First-principles data

Crystal; Symmetry; Case; Method; Result; expt.
β-MoGe2; I4/mmm; W replacing Mo, 1-in-9 doping, with +1% equibiaxial strain parallel to (001); PBEsol; "a 3.332 Å; cell length c 8.152 Å; average bond length at the dopant site (10 nearest neighbors) 2.714 Å; per-atom volume change ΔV/V0 0.027 %"; -
orthorhombic Cd1 Hg1 Te3 Zn1; Imm2; -; PBEsol; heat of formation -0.3 eV/atom; -
TiMoSSe3; P3m1; -; PBE+D3(BJ); DOS near EF (about ±0.4 eV) 0.264 states/eV per atom; -
2H-CuAlO2; P63/mmc; -; PBE; "a 2.888 Å; cell length c 11.46 Å; mass density 4.916 g cm⁻³; mean nearest-neighbour (NN) spacing 1.902 Å; shortest interatomic contact 1.893 Å"; "a = 2.863, c = 11.314 Å (delafossite, 2H); CuAlO2 (rhombohedral, R-3m): density 5.104 g/cm³ (X-ray)"